Formula & Symmetry & Method & Remark & Calculated bandgap energy [eV] \\
\hline
Ba₃MgTe₂O₉ & #164 & HSE06 & - & 0.00 \\
La₂CrN₃ & #15 & HSE06 & - & 0.00 \\
Pr₂NpO₆ & #58 & HSE06 & 4f levels left out & 4.08 \\
CsCuInBr₆ & #1 & HSE06 & - & 1.95 \\
Ti3Zn3O & Fd-3m & r2SCAN & - & 0.00 \\
ScSbSe₃ & #11 & HSE06 & - & 1.13 \\
PdC₁₀N₂H₁₀Cl₆ & #2 & HSE06 & - & 3.43 \\
Mn₅Cr₃O₁₆ & #8 & HSE06 & - & 1.96 \\
NOBr (nitrosyl bromide) & #14 & HSE06 & - & 2.34 \\
Sr₂Zr₃O₈ & #12 & GW (G0W0@r2SCAN) & - & 6.29 \\
MnTeSe & F-43m & HSE06 & - & 0.00 \\
PuNiIr & #74 & r2SCAN & - & 0.00 \\